Relaxed structures from a DFT study of H2 adsorbed on Ir(111) precovered with 7.8 CO per nm²

They can include metastable forms and reference structures, such as a clean host or a free molecule. Learned potentials proposed many of the starting structures, and made any amorphous part.

A slab (C8H2Ir96O8), relaxed in rev-vdW-DF2 with the first 64 atoms held:
114
Lattice="10.9144 0 0 -5.4572 9.4522 0 0 0 30" pbc="T T F"
Ir 1.364 0.788 6
Ir 4.093 0.788 6
Ir 6.822 0.788 6
Ir 9.55 0.788 6
Ir 0 3.151 6
Ir 2.729 3.151 6
Ir 5.457 3.151 6
Ir 8.186 3.151 6
Ir -1.364 5.514 6
Ir 1.364 5.514 6
Ir 4.093 5.514 6
Ir 6.822 5.514 6
Ir -2.729 7.877 6
Ir 0 7.877 6
Ir 2.729 7.877 6
Ir 5.457 7.877 6
Ir 0 0 8.228
Ir 2.729 0 8.228
Ir 5.457 0 8.228
Ir 8.186 0 8.228
Ir -1.364 2.363 8.228
Ir 1.364 2.363 8.228
Ir 4.093 2.363 8.228
Ir 6.822 2.363 8.228
Ir -2.729 4.726 8.228
Ir 0 4.726 8.228
Ir 2.729 4.726 8.228
Ir 5.457 4.726 8.228
Ir -4.093 7.089 8.228
Ir -1.364 7.089 8.228
Ir 1.364 7.089 8.228
Ir 4.093 7.089 8.228
Ir 0 1.575 10.456
Ir 2.729 1.575 10.456
Ir 5.457 1.575 10.456
Ir 8.186 1.575 10.456
Ir -1.364 3.938 10.456
Ir 1.364 3.938 10.456
Ir 4.093 3.938 10.456
Ir 6.822 3.938 10.456
Ir -2.729 6.301 10.456
Ir 0 6.301 10.456
Ir 2.729 6.301 10.456
Ir 5.457 6.301 10.456
Ir -4.093 8.665 10.456
Ir -1.364 8.665 10.456
Ir 1.364 8.665 10.456
Ir 4.093 8.665 10.456
Ir 1.364 0.788 12.684
Ir 4.093 0.788 12.684
Ir 6.822 0.788 12.684
Ir 9.55 0.788 12.684
Ir 0 3.151 12.684
Ir 2.729 3.151 12.684
Ir 5.457 3.151 12.684
Ir 8.186 3.151 12.684
Ir -1.364 5.514 12.684
Ir 1.364 5.514 12.684
Ir 4.093 5.514 12.684
Ir 6.822 5.514 12.684
Ir -2.729 7.877 12.684
Ir 0 7.877 12.684
Ir 2.729 7.877 12.684
Ir 5.457 7.877 12.684
Ir 2.749 0.003 14.914
Ir 5.446 0.002 14.916
Ir -1.361 2.37 14.884
Ir 1.377 2.363 14.886
Ir 6.816 2.358 14.889
Ir -2.711 4.73 14.91
Ir -0.009 4.727 14.911
Ir 2.734 4.714 14.886
Ir 5.457 4.712 14.891
Ir -4.069 7.087 14.892
Ir 1.347 7.086 14.895
Ir 4.096 7.096 14.888
Ir 2.731 9.441 14.894
Ir 5.461 9.44 14.893
Ir 4.097 2.352 14.969
Ir -1.359 7.072 14.956
Ir -0.003 1.557 17.029
Ir 8.21 1.56 17.033
Ir 1.375 3.93 17.041
Ir 6.83 3.931 17.035
Ir 2.749 6.313 17.03
Ir 5.459 6.307 17.03
Ir -4.105 8.658 17.043
Ir 1.4 8.654 17.046
Ir -1.354 8.66 17.238
Ir 2.685 1.585 17.29
Ir 5.523 1.581 17.295
Ir -1.355 3.881 17.281
Ir 4.102 3.985 17.292
Ir -2.778 6.285 17.299
Ir 0.064 6.281 17.284
Ir 4.105 8.658 17.31
C 2.375 1.654 19.112
C 5.826 1.67 19.116
C -1.356 3.571 19.105
C 4.099 4.288 19.117
C -3.075 6.184 19.121
C 0.366 6.166 19.106
C -1.352 8.647 19.089
C 4.148 8.643 19.153
O 2.178 1.721 20.25
O -1.357 3.36 20.242
O 0.562 6.073 20.242
O -1.352 8.635 20.244
O 6.018 1.756 20.253
O 4.097 4.482 20.257
O -3.273 6.105 20.258
O 4.19 8.631 20.308
H 1.765 8.424 21.9
H 1.169 8.88 21.916

A slab (C8H2Ir96O8), relaxed in rev-vdW-DF2 with the first 64 atoms held:
114
Lattice="10.9144 0 0 -5.4572 9.4522 0 0 0 30" pbc="T T F"
Ir 1.364 0.788 6
Ir 4.093 0.788 6
Ir 6.822 0.788 6
Ir 9.55 0.788 6
Ir 0 3.151 6
Ir 2.729 3.151 6
Ir 5.457 3.151 6
Ir 8.186 3.151 6
Ir -1.364 5.514 6
Ir 1.364 5.514 6
Ir 4.093 5.514 6
Ir 6.822 5.514 6
Ir -2.729 7.877 6
Ir 0 7.877 6
Ir 2.729 7.877 6
Ir 5.457 7.877 6
Ir 0 0 8.228
Ir 2.729 0 8.228
Ir 5.457 0 8.228
Ir 8.186 0 8.228
Ir -1.364 2.363 8.228
Ir 1.364 2.363 8.228
Ir 4.093 2.363 8.228
Ir 6.822 2.363 8.228
Ir -2.729 4.726 8.228
Ir 0 4.726 8.228
Ir 2.729 4.726 8.228
Ir 5.457 4.726 8.228
Ir -4.093 7.089 8.228
Ir -1.364 7.089 8.228
Ir 1.364 7.089 8.228
Ir 4.093 7.089 8.228
Ir 0 1.575 10.456
Ir 2.729 1.575 10.456
Ir 5.457 1.575 10.456
Ir 8.186 1.575 10.456
Ir -1.364 3.938 10.456
Ir 1.364 3.938 10.456
Ir 4.093 3.938 10.456
Ir 6.822 3.938 10.456
Ir -2.729 6.301 10.456
Ir 0 6.301 10.456
Ir 2.729 6.301 10.456
Ir 5.457 6.301 10.456
Ir -4.093 8.665 10.456
Ir -1.364 8.665 10.456
Ir 1.364 8.665 10.456
Ir 4.093 8.665 10.456
Ir 1.364 0.788 12.684
Ir 4.093 0.788 12.684
Ir 6.822 0.788 12.684
Ir 9.55 0.788 12.684
Ir 0 3.151 12.684
Ir 2.729 3.151 12.684
Ir 5.457 3.151 12.684
Ir 8.186 3.151 12.684
Ir -1.364 5.514 12.684
Ir 1.364 5.514 12.684
Ir 4.093 5.514 12.684
Ir 6.822 5.514 12.684
Ir -2.729 7.877 12.684
Ir 0 7.877 12.684
Ir 2.729 7.877 12.684
Ir 5.457 7.877 12.684
Ir 2.749 0.003 14.914
Ir 5.446 0.002 14.915
Ir -1.361 2.369 14.884
Ir 1.377 2.363 14.886
Ir 6.816 2.358 14.889
Ir -2.711 4.73 14.91
Ir -0.008 4.727 14.911
Ir 2.734 4.714 14.886
Ir 5.457 4.712 14.891
Ir -4.069 7.087 14.892
Ir 1.347 7.086 14.895
Ir 4.096 7.096 14.888
Ir 2.731 9.441 14.894
Ir 5.461 9.44 14.893
Ir 4.097 2.352 14.969
Ir -1.359 7.072 14.956
Ir -0.003 1.557 17.029
Ir 8.21 1.56 17.033
Ir 1.376 3.93 17.041
Ir 6.83 3.931 17.035
Ir 2.749 6.313 17.03
Ir 5.459 6.307 17.031
Ir -4.105 8.658 17.043
Ir 1.4 8.653 17.046
Ir -1.354 8.66 17.238
Ir 2.685 1.585 17.29
Ir 5.523 1.581 17.294
Ir -1.355 3.881 17.281
Ir 4.102 3.985 17.292
Ir -2.777 6.285 17.3
Ir 0.064 6.28 17.284
Ir 4.105 8.658 17.31
C 2.375 1.653 19.112
C 5.829 1.67 19.116
C -1.357 3.57 19.105
C 4.1 4.287 19.117
C -3.075 6.185 19.121
C 0.362 6.164 19.106
C -1.349 8.646 19.089
C 4.149 8.651 19.153
O 2.177 1.718 20.25
O -1.36 3.357 20.241
O 0.555 6.07 20.243
O -1.347 8.634 20.244
O 6.023 1.756 20.252
O 4.098 4.479 20.257
O -3.272 6.106 20.258
O 4.191 8.646 20.308
H 1.108 8.604 21.93
H 1.856 8.66 21.899

A slab (C8H2Ir96O8), relaxed in rev-vdW-DF2 with the first 64 atoms held:
114
Lattice="10.9144 0 0 -5.4572 9.4522 0 0 0 30" pbc="T T F"
Ir 1.364 0.788 6
Ir 4.093 0.788 6
Ir 6.822 0.788 6
Ir 9.55 0.788 6
Ir 0 3.151 6
Ir 2.729 3.151 6
Ir 5.457 3.151 6
Ir 8.186 3.151 6
Ir -1.364 5.514 6
Ir 1.364 5.514 6
Ir 4.093 5.514 6
Ir 6.822 5.514 6
Ir -2.729 7.877 6
Ir 0 7.877 6
Ir 2.729 7.877 6
Ir 5.457 7.877 6
Ir 0 0 8.228
Ir 2.729 0 8.228
Ir 5.457 0 8.228
Ir 8.186 0 8.228
Ir -1.364 2.363 8.228
Ir 1.364 2.363 8.228
Ir 4.093 2.363 8.228
Ir 6.822 2.363 8.228
Ir -2.729 4.726 8.228
Ir 0 4.726 8.228
Ir 2.729 4.726 8.228
Ir 5.457 4.726 8.228
Ir -4.093 7.089 8.228
Ir -1.364 7.089 8.228
Ir 1.364 7.089 8.228
Ir 4.093 7.089 8.228
Ir 0 1.575 10.456
Ir 2.729 1.575 10.456
Ir 5.457 1.575 10.456
Ir 8.186 1.575 10.456
Ir -1.364 3.938 10.456
Ir 1.364 3.938 10.456
Ir 4.093 3.938 10.456
Ir 6.822 3.938 10.456
Ir -2.729 6.301 10.456
Ir 0 6.301 10.456
Ir 2.729 6.301 10.456
Ir 5.457 6.301 10.456
Ir -4.093 8.665 10.456
Ir -1.364 8.665 10.456
Ir 1.364 8.665 10.456
Ir 4.093 8.665 10.456
Ir 1.364 0.788 12.684
Ir 4.093 0.788 12.684
Ir 6.822 0.788 12.684
Ir 9.55 0.788 12.684
Ir 0 3.151 12.684
Ir 2.729 3.151 12.684
Ir 5.457 3.151 12.684
Ir 8.186 3.151 12.684
Ir -1.364 5.514 12.684
Ir 1.364 5.514 12.684
Ir 4.093 5.514 12.684
Ir 6.822 5.514 12.684
Ir -2.729 7.877 12.684
Ir 0 7.877 12.684
Ir 2.729 7.877 12.684
Ir 5.457 7.877 12.684
Ir 0.013 0 14.886
Ir 8.189 0.007 14.885
Ir 4.093 2.349 14.891
Ir 1.369 2.35 14.886
Ir 6.839 2.367 14.91
Ir 9.542 2.364 14.91
Ir -0.017 4.723 14.894
Ir 2.732 4.733 14.887
Ir 5.482 4.724 14.892
Ir -4.073 7.092 14.914
Ir -1.376 7.091 14.915
Ir 1.366 7.078 14.894
Ir 4.096 7.077 14.894
Ir -0.006 9.447 14.889
Ir 8.191 4.709 14.956
Ir -2.725 9.441 14.969
Ir 0.012 1.568 17.041
Ir 5.466 1.568 17.035
Ir 1.385 3.949 17.029
Ir 4.094 3.944 17.03
Ir 0.035 6.291 17.045
Ir 5.445 6.295 17.043
Ir 1.388 8.65 17.034
Ir 4.089 8.646 17.03
Ir -2.719 6.297 17.238
Ir 8.196 1.519 17.28
Ir 2.738 1.622 17.292
Ir -1.3 3.918 17.285
Ir 6.773 3.922 17.3
Ir 2.74 6.294 17.31
Ir -4.137 8.674 17.29
Ir -1.298 8.67 17.294
C 8.21 1.225 19.107
C 2.739 1.921 19.117
C -0.985 3.824 19.106
C 6.473 3.821 19.121
C -2.717 6.283 19.089
C -4.449 8.743 19.112
C -0.999 8.749 19.117
C 2.764 6.261 19.153
O 8.222 1.029 20.245
O -0.778 3.753 20.241
O -2.715 6.271 20.244
O -4.649 8.809 20.249
O 2.74 2.111 20.258
O 6.275 3.742 20.257
O 2.788 6.23 20.308
O -0.812 8.824 20.255
H 1.812 8.064 22.401
H 1.249 8.56 22.39

A slab (C8H2Ir96O8), relaxed in rev-vdW-DF2 with the first 64 atoms held:
114
Lattice="10.9144 0 0 -5.4572 9.4522 0 0 0 30" pbc="T T F"
Ir 1.364 0.788 6
Ir 4.093 0.788 6
Ir 6.822 0.788 6
Ir 9.55 0.788 6
Ir 0 3.151 6
Ir 2.729 3.151 6
Ir 5.457 3.151 6
Ir 8.186 3.151 6
Ir -1.364 5.514 6
Ir 1.364 5.514 6
Ir 4.093 5.514 6
Ir 6.822 5.514 6
Ir -2.729 7.877 6
Ir 0 7.877 6
Ir 2.729 7.877 6
Ir 5.457 7.877 6
Ir 0 0 8.228
Ir 2.729 0 8.228
Ir 5.457 0 8.228
Ir 8.186 0 8.228
Ir -1.364 2.363 8.228
Ir 1.364 2.363 8.228
Ir 4.093 2.363 8.228
Ir 6.822 2.363 8.228
Ir -2.729 4.726 8.228
Ir 0 4.726 8.228
Ir 2.729 4.726 8.228
Ir 5.457 4.726 8.228
Ir -4.093 7.089 8.228
Ir -1.364 7.089 8.228
Ir 1.364 7.089 8.228
Ir 4.093 7.089 8.228
Ir 0 1.575 10.456
Ir 2.729 1.575 10.456
Ir 5.457 1.575 10.456
Ir 8.186 1.575 10.456
Ir -1.364 3.938 10.456
Ir 1.364 3.938 10.456
Ir 4.093 3.938 10.456
Ir 6.822 3.938 10.456
Ir -2.729 6.301 10.456
Ir 0 6.301 10.456
Ir 2.729 6.301 10.456
Ir 5.457 6.301 10.456
Ir -4.093 8.665 10.456
Ir -1.364 8.665 10.456
Ir 1.364 8.665 10.456
Ir 4.093 8.665 10.456
Ir 1.364 0.788 12.684
Ir 4.093 0.788 12.684
Ir 6.822 0.788 12.684
Ir 9.55 0.788 12.684
Ir 0 3.151 12.684
Ir 2.729 3.151 12.684
Ir 5.457 3.151 12.684
Ir 8.186 3.151 12.684
Ir -1.364 5.514 12.684
Ir 1.364 5.514 12.684
Ir 4.093 5.514 12.684
Ir 6.822 5.514 12.684
Ir -2.729 7.877 12.684
Ir 0 7.877 12.684
Ir 2.729 7.877 12.684
Ir 5.457 7.877 12.684
Ir 0.013 0 14.886
Ir 8.189 0.007 14.885
Ir 4.093 2.348 14.891
Ir 1.369 2.35 14.886
Ir 6.839 2.367 14.91
Ir 9.542 2.364 14.91
Ir -0.017 4.723 14.894
Ir 2.732 4.733 14.887
Ir 5.482 4.724 14.892
Ir -4.073 7.092 14.914
Ir -1.376 7.091 14.915
Ir 1.366 7.078 14.894
Ir 4.096 7.077 14.894
Ir -0.006 9.447 14.889
Ir 8.191 4.709 14.956
Ir -2.725 9.441 14.969
Ir 0.011 1.568 17.041
Ir 5.466 1.568 17.035
Ir 1.385 3.949 17.029
Ir 4.094 3.944 17.03
Ir 0.035 6.291 17.045
Ir 5.445 6.295 17.043
Ir 1.388 8.649 17.034
Ir 4.089 8.645 17.029
Ir -2.719 6.297 17.238
Ir 8.196 1.519 17.28
Ir 2.738 1.622 17.292
Ir -1.3 3.918 17.285
Ir 6.773 3.922 17.3
Ir 2.74 6.294 17.31
Ir -4.137 8.674 17.29
Ir -1.298 8.669 17.294
C 8.207 1.223 19.107
C 2.738 1.922 19.117
C -0.986 3.822 19.106
C 6.473 3.82 19.121
C -2.717 6.283 19.089
C -4.449 8.743 19.112
C -1 8.75 19.117
C 2.765 6.26 19.153
O 8.217 1.025 20.245
O -0.78 3.749 20.242
O -2.715 6.27 20.244
O -4.649 8.809 20.249
O 2.739 2.112 20.258
O 6.274 3.741 20.257
O 2.789 6.23 20.308
O -0.813 8.826 20.255
H 1.763 8.009 22.412
H 1.254 8.56 22.379

A slab (C8H2Ir96O8), relaxed in rev-vdW-DF2 with the first 64 atoms held:
114
Lattice="10.9144 0 0 -5.4572 9.4522 0 0 0 30" pbc="T T F"
Ir 1.364 0.788 6
Ir 4.093 0.788 6
Ir 6.822 0.788 6
Ir 9.55 0.788 6
Ir 0 3.151 6
Ir 2.729 3.151 6
Ir 5.457 3.151 6
Ir 8.186 3.151 6
Ir -1.364 5.514 6
Ir 1.364 5.514 6
Ir 4.093 5.514 6
Ir 6.822 5.514 6
Ir -2.729 7.877 6
Ir 0 7.877 6
Ir 2.729 7.877 6
Ir 5.457 7.877 6
Ir 0 0 8.228
Ir 2.729 0 8.228
Ir 5.457 0 8.228
Ir 8.186 0 8.228
Ir -1.364 2.363 8.228
Ir 1.364 2.363 8.228
Ir 4.093 2.363 8.228
Ir 6.822 2.363 8.228
Ir -2.729 4.726 8.228
Ir 0 4.726 8.228
Ir 2.729 4.726 8.228
Ir 5.457 4.726 8.228
Ir -4.093 7.089 8.228
Ir -1.364 7.089 8.228
Ir 1.364 7.089 8.228
Ir 4.093 7.089 8.228
Ir 0 1.575 10.456
Ir 2.729 1.575 10.456
Ir 5.457 1.575 10.456
Ir 8.186 1.575 10.456
Ir -1.364 3.938 10.456
Ir 1.364 3.938 10.456
Ir 4.093 3.938 10.456
Ir 6.822 3.938 10.456
Ir -2.729 6.301 10.456
Ir 0 6.301 10.456
Ir 2.729 6.301 10.456
Ir 5.457 6.301 10.456
Ir -4.093 8.665 10.456
Ir -1.364 8.665 10.456
Ir 1.364 8.665 10.456
Ir 4.093 8.665 10.456
Ir 1.364 0.788 12.684
Ir 4.093 0.788 12.684
Ir 6.822 0.788 12.684
Ir 9.55 0.788 12.684
Ir 0 3.151 12.684
Ir 2.729 3.151 12.684
Ir 5.457 3.151 12.684
Ir 8.186 3.151 12.684
Ir -1.364 5.514 12.684
Ir 1.364 5.514 12.684
Ir 4.093 5.514 12.684
Ir 6.822 5.514 12.684
Ir -2.729 7.877 12.684
Ir 0 7.877 12.684
Ir 2.729 7.877 12.684
Ir 5.457 7.877 12.684
Ir -0.008 0.012 14.92
Ir 2.722 0.011 14.895
Ir 1.371 2.346 14.907
Ir 9.54 2.348 14.915
Ir 4.101 2.354 14.888
Ir 6.836 2.361 14.902
Ir -0.004 4.713 14.885
Ir 2.732 4.728 14.882
Ir 5.466 4.731 14.883
Ir 8.175 4.721 14.932
Ir -4.089 7.088 14.892
Ir -1.364 7.084 14.887
Ir 1.388 7.098 14.912
Ir 4.085 7.092 14.911
Ir 0.024 9.448 14.888
Ir 2.743 9.438 14.962
Ir 5.46 1.57 17.031
Ir 1.364 3.945 17.037
Ir 4.093 3.925 17.028
Ir 0.002 6.267 17.041
Ir 5.474 6.295 17.04
Ir -4.062 8.655 17.044
Ir -1.364 8.655 17.031
Ir -1.331 3.954 17.061
Ir 0.036 1.602 17.276
Ir 2.787 1.564 17.294
Ir 8.178 1.588 17.257
Ir 6.79 3.958 17.284
Ir 2.734 6.236 17.291
Ir -2.699 6.319 17.295
Ir 1.316 8.643 17.288
Ir 4.141 8.631 17.267
C 3.121 1.542 19.113
C 8.107 1.63 19.104
C 0.155 1.791 19.11
C 6.449 4.06 19.099
C 2.758 5.899 19.109
C -2.639 6.55 19.127
C 1.017 8.532 19.111
C 4.365 8.47 19.097
H -0.198 4.874 20.138
O 3.366 1.525 20.243
O 6.216 4.152 20.228
O 2.78 5.666 20.241
O 0.824 8.445 20.248
O 4.506 8.366 20.24
O 8.06 1.641 20.259
O 0.242 1.916 20.255
O -2.609 6.713 20.27
H -0.205 4.933 20.889

A slab (C8Ir96O8), relaxed in rev-vdW-DF2 with the first 64 atoms held:
112
Lattice="10.9144 0 0 -5.4572 9.4522 0 0 0 30" pbc="T T F"
Ir 1.364 0.788 6
Ir 4.093 0.788 6
Ir 6.822 0.788 6
Ir 9.55 0.788 6
Ir 0 3.151 6
Ir 2.729 3.151 6
Ir 5.457 3.151 6
Ir 8.186 3.151 6
Ir -1.364 5.514 6
Ir 1.364 5.514 6
Ir 4.093 5.514 6
Ir 6.822 5.514 6
Ir -2.729 7.877 6
Ir 0 7.877 6
Ir 2.729 7.877 6
Ir 5.457 7.877 6
Ir 0 0 8.228
Ir 2.729 0 8.228
Ir 5.457 0 8.228
Ir 8.186 0 8.228
Ir -1.364 2.363 8.228
Ir 1.364 2.363 8.228
Ir 4.093 2.363 8.228
Ir 6.822 2.363 8.228
Ir -2.729 4.726 8.228
Ir 0 4.726 8.228
Ir 2.729 4.726 8.228
Ir 5.457 4.726 8.228
Ir -4.093 7.089 8.228
Ir -1.364 7.089 8.228
Ir 1.364 7.089 8.228
Ir 4.093 7.089 8.228
Ir 0 1.575 10.456
Ir 2.729 1.575 10.456
Ir 5.457 1.575 10.456
Ir 8.186 1.575 10.456
Ir -1.364 3.938 10.456
Ir 1.364 3.938 10.456
Ir 4.093 3.938 10.456
Ir 6.822 3.938 10.456
Ir -2.729 6.301 10.456
Ir 0 6.301 10.456
Ir 2.729 6.301 10.456
Ir 5.457 6.301 10.456
Ir -4.093 8.665 10.456
Ir -1.364 8.665 10.456
Ir 1.364 8.665 10.456
Ir 4.093 8.665 10.456
Ir 1.364 0.788 12.684
Ir 4.093 0.788 12.684
Ir 6.822 0.788 12.684
Ir 9.55 0.788 12.684
Ir 0 3.151 12.684
Ir 2.729 3.151 12.684
Ir 5.457 3.151 12.684
Ir 8.186 3.151 12.684
Ir -1.364 5.514 12.684
Ir 1.364 5.514 12.684
Ir 4.093 5.514 12.684
Ir 6.822 5.514 12.684
Ir -2.729 7.877 12.684
Ir 0 7.877 12.684
Ir 2.729 7.877 12.684
Ir 5.457 7.877 12.684
Ir 2.748 0.003 14.914
Ir 5.445 0.002 14.915
Ir -1.361 2.37 14.884
Ir 1.377 2.363 14.886
Ir 6.815 2.358 14.889
Ir -2.711 4.731 14.91
Ir -0.008 4.727 14.911
Ir 2.734 4.713 14.887
Ir 5.457 4.712 14.891
Ir -4.069 7.087 14.893
Ir 1.347 7.086 14.894
Ir 4.096 7.097 14.888
Ir 2.73 9.442 14.893
Ir 5.46 9.44 14.894
Ir 4.097 2.352 14.969
Ir -1.359 7.072 14.956
Ir -0.004 1.556 17.029
Ir 8.21 1.561 17.033
Ir 1.376 3.931 17.041
Ir 6.831 3.931 17.035
Ir 2.749 6.312 17.029
Ir 5.458 6.308 17.031
Ir -4.106 8.658 17.044
Ir 1.399 8.654 17.044
Ir -1.355 8.66 17.238
Ir 2.685 1.585 17.29
Ir 5.524 1.58 17.296
Ir -1.354 3.882 17.281
Ir 4.103 3.984 17.292
Ir -2.778 6.285 17.3
Ir 0.065 6.281 17.285
Ir 4.103 8.658 17.311
C 5.843 1.649 19.116
C 2.375 1.654 19.112
C -1.346 3.58 19.106
C 4.11 4.277 19.119
C -3.074 6.184 19.121
C 0.377 6.185 19.106
C -1.351 8.647 19.089
C 4.1 8.65 19.155
O 2.178 1.72 20.25
O -1.34 3.375 20.244
O 0.584 6.112 20.242
O -1.347 8.635 20.244
O 6.051 1.714 20.251
O 4.117 4.462 20.259
O -3.271 6.105 20.258
O 4.099 8.644 20.31
